DFT results

Within r2SCAN+rVV10, Zn₂IrBr₈ in C2/m is found to have an in-plane electron effective mass of 4.8 m₀, an electron density-of-states effective mass of 6.7 m₀, a NC (300 K) of 4.4e+20 cm⁻³, an energy distance to the next-lowest conduction band with the same spin orientation of 2.03 eV, a mh* of 3.3 m₀ and an in-plane hole effective mass m*h,∥ of 2.6 m₀.
Within r2SCAN+rVV10, OsHBrCl₆ in P1 is found to have an in-plane electron effective mass of 2.7 m₀, an electron density-of-states effective mass of 4.5 m₀, a NC (300 K) of 2.4e+20 cm⁻³, an energy distance to the next-lowest conduction band with the same spin orientation of 0.34 eV, a mh* of 3.1 m₀ and an in-plane hole effective mass m*h,∥ of 2.1 m₀.
C6H16Ag2Cl4N2 in P21/c was studied in r2SCAN+rVV10, where its in-plane electron effective mass equals 0.80 m₀, its electron density-of-states effective mass equals 0.89 m₀, its NC (300 K) equals 2.1e+19 cm⁻³, its E_CB2 − E_CB1 equals 0.65 eV, its mh* equals 4.7 m₀ and its in-plane hole effective mass m*h,∥ equals 3.2 m₀.
C₅H₅AgO₄ in C2/c was studied in r2SCAN+rVV10, where its in-plane electron effective mass equals 1.9 m₀, its electron density-of-states effective mass equals 3.2 m₀, its NC (300 K) equals 1.4e+20 cm⁻³, its E_CB2 − E_CB1 equals 0.04 eV, its mh* equals 2.9 m₀ and its in-plane hole effective mass m*h,∥ equals 2.0 m₀.
InSnS₂Br in P2₁/m was studied in r2SCAN+rVV10, where its in-plane electron effective mass equals 0.35 m₀, its electron density-of-states effective mass equals 1.1 m₀, its NC (300 K) equals 2.8e+19 cm⁻³, its E_CB2 − E_CB1 equals 0.80 eV, its mh* equals 1.7 m₀ and its in-plane hole effective mass m*h,∥ equals 1.4 m₀.
Within r2SCAN+rVV10, InSbF₄ in P2₁/c is found to have an in-plane electron effective mass of 0.87 m₀, an electron density-of-states effective mass of 1.6 m₀, a NC (300 K) of 5.2e+19 cm⁻³, an E_CB2 − E_CB1 of 0.12 eV, a mh* of 3.8 m₀ and an in-plane hole effective mass m*h,∥ of 3.5 m₀.
Within r2SCAN+U+rVV10, LiMnBr₄ in P1̄ is found to have an in-plane electron effective mass of 1.9 m₀, an electron density-of-states effective mass of 6.7 m₀, a NC (300 K) of 4.4e+20 cm⁻³, an energy distance to the next-lowest conduction band with the same spin orientation of 2.70 eV, a mh* of 1.8 m₀ and an in-plane hole effective mass m*h,∥ of 1.9 m₀.
MgIn₂Se₄ in P1̄ was studied in r2SCAN+rVV10, where its in-plane electron effective mass equals 0.16 m₀, its electron density-of-states effective mass equals 0.16 m₀, its NC (300 K) equals 1.6e+18 cm⁻³, its E_CB2 − E_CB1 equals 0.74 eV, its mh* equals 1.3 m₀ and its in-plane hole effective mass m*h,∥ equals 0.87 m₀.
ZrGeTe₃Se in Cmc2₁ was studied in r2SCAN+rVV10, where its in-plane electron effective mass equals 0.46 m₀, its electron density-of-states effective mass equals 0.97 m₀, its NC (300 K) equals 2.4e+19 cm⁻³, its E_CB2 − E_CB1 equals 0.00 eV, its mh* equals 0.62 m₀ and its in-plane hole effective mass m*h,∥ equals 0.62 m₀.
ScCrO₂Cl₂ in Pmm2 was studied in r2SCAN+U+rVV10, where its in-plane electron effective mass equals 1.7 m₀, its electron density-of-states effective mass equals 2.5 m₀, its NC (300 K) equals 9.8e+19 cm⁻³, its energy distance to the next-lowest conduction band with the same spin orientation equals 0.23 eV, its energy offset to the CBM of the other spin channel equals 0.98 eV and its mh* equals 1.4 m₀.
HgGe₂Br₄ in Cm was studied in r2SCAN+rVV10, where its in-plane electron effective mass equals 0.50 m₀, its electron density-of-states effective mass equals 0.73 m₀, its NC (300 K) equals 1.6e+19 cm⁻³, its E_CB2 − E_CB1 equals 0.13 eV, its mh* equals 1.9 m₀ and its in-plane hole effective mass m*h,∥ equals 1.6 m₀.
TlI-type SnS was studied in r2SCAN+rVV10, where its in-plane electron effective mass equals 0.73 m₀, its electron density-of-states effective mass equals 0.36 m₀, its NC (300 K) equals 5.5e+18 cm⁻³, its E_CB2 − E_CB1 equals 2.73 eV, its mh* equals 0.13 m₀ and its in-plane hole effective mass m*h,∥ equals 0.091 m₀. Measurements on SnS (orthorhombic, Pnma) find a hole mass of 0.95 m_e (density-of-states).